Within r2SCAN+U, VMgAs2O7 (P2_1/c, #14) is found to have a ΔE_f of -1.99 eV atom⁻¹.